Q: What does r2SCAN give for SrBa₃Si₂ in Pmc2₁?
A: The maximum longitudinal piezoelectric modulus e is 0.20 C/m², the maximum longitudinal piezoelectric strain coefficient is 6.2 pC/N, the maximum shear piezoelectric charge constant is 10.6 pC/N, the magnitude of dh is 2.0 pC/N, the longitudinal piezoelectric g constant maximised over direction is 25.2 mV m/N and the max. thickness-mode k² is 0.4 %.

Task: estimate the r2SCAN result for gamma-Cu₃SbS₃.
Answer: maximum longitudinal piezoelectric modulus e 0.20 C/m², maximum longitudinal piezoelectric strain coefficient 5.0 pC/N, maximum shear piezoelectric charge constant 11.3 pC/N, magnitude of dh 0.0 pC/N, longitudinal piezoelectric g constant maximised over direction 47.3 mV m/N and max. thickness-mode k² 0.5 %

Task: estimate the r2SCAN result for SrCaSn2O6 in Pmc21.
Answer: maximum longitudinal piezoelectric modulus e 0.18 C/m², maximum longitudinal piezoelectric strain coefficient 0.9 pC/N, maximum shear piezoelectric charge constant 2.2 pC/N, magnitude of dh 0.1 pC/N, longitudinal piezoelectric g constant maximised over direction 6.2 mV m/N and max. thickness-mode k² 0.1 %

Task: estimate the r2SCAN result for BaAl₂O₇B₂ in R32.
Answer: maximum longitudinal piezoelectric modulus e 0.29 C/m², maximum longitudinal piezoelectric strain coefficient 2.7 pC/N, maximum shear piezoelectric charge constant 12.3 pC/N, magnitude of dh 0.0 pC/N, longitudinal piezoelectric g constant maximised over direction 47.2 mV m/N and max. thickness-mode k² 0.8 %

Task: estimate the r²SCAN+U and HSE06 result for SnTiMnO₆ in P4₂nm.
Answer: maximum longitudinal piezoelectric modulus e 0.17 C/m², maximum longitudinal piezoelectric strain coefficient 0.6 pC/N, maximum shear piezoelectric charge constant 1.3 pC/N, magnitude of dh 0.4 pC/N, longitudinal piezoelectric g constant maximised over direction 2.7 mV m/N and max. thickness-mode k² 0.0 %

Task: estimate the r2SCAN result for GaMg₂BiO₆ in R3.
Answer: maximum longitudinal piezoelectric modulus e 0.36 C/m², maximum longitudinal piezoelectric strain coefficient 2.7 pC/N, maximum shear piezoelectric charge constant 5.7 pC/N, magnitude of dh 0.7 pC/N, longitudinal piezoelectric g constant maximised over direction 23.9 mV m/N and max. thickness-mode k² 0.4 %

Task: estimate the r2SCAN result for barium lithium orthosilicate in P6₃cm.
Answer: maximum longitudinal piezoelectric modulus e 0.74 C/m², maximum longitudinal piezoelectric strain coefficient 11.1 pC/N, maximum shear piezoelectric charge constant 12.7 pC/N, magnitude of dh 1.5 pC/N, longitudinal piezoelectric g constant maximised over direction 111 mV m/N and max. thickness-mode k² 5.0 %

Q: What does r2SCAN give for Ca₄HoO₁₀B₃ in Cm?
A: The maximum longitudinal piezoelectric modulus e is 0.84 C/m², the maximum longitudinal piezoelectric strain coefficient is 6.8 pC/N, the maximum shear piezoelectric charge constant is 12.1 pC/N, the magnitude of dh is 2.5 pC/N, the longitudinal piezoelectric g constant maximised over direction is 66.5 mV m/N and the max. thickness-mode k² is 3.8 %.

Task: estimate the r²SCAN and HSE06 result for Ru₃PtY₂Ba₆O₁₈ in P3m1.
Answer: maximum longitudinal piezoelectric modulus e 0.58 C/m², maximum longitudinal piezoelectric strain coefficient 2.4 pC/N, magnitude of dh 3.0 pC/N, longitudinal piezoelectric g constant maximised over direction 8.5 mV m/N, max. thickness-mode k² 0.5 % and square of the largest thickness-shear coupling factor k 0.1 %

Task: estimate the r²SCAN+rVV10 and r²SCAN result for silver zinc iodide in Pmn2₁.
Answer: maximum longitudinal piezoelectric modulus e 0.17 C/m², maximum longitudinal piezoelectric strain coefficient 10.1 pC/N, maximum shear piezoelectric charge constant 20.6 pC/N, magnitude of dh 4.4 pC/N, longitudinal piezoelectric g constant maximised over direction 179 mV m/N and max. thickness-mode k² 1.3 %

Q: What does r²SCAN+U and HSE06 give for sodium cobalt carbonophosphate in P2₁?
A: The maximum longitudinal piezoelectric modulus e is 0.12 C/m², the maximum longitudinal piezoelectric strain coefficient is 1.2 pC/N, the maximum shear piezoelectric charge constant is 1.9 pC/N, the magnitude of dh is 0.8 pC/N, the longitudinal piezoelectric g constant maximised over direction is 20.4 mV m/N and the max. thickness-mode k² is 0.2 %.

Task: estimate the r2SCAN result for Be₅Pt in F4̄3m.
Answer: maximum longitudinal piezoelectric modulus e 0.20 C/m², maximum longitudinal piezoelectric strain coefficient 0.6 pC/N, maximum shear piezoelectric charge constant 1.0 pC/N, magnitude of dh 0.0 pC/N, longitudinal piezoelectric g constant maximised over direction 2.1 mV m/N and max. thickness-mode k² 0.0 %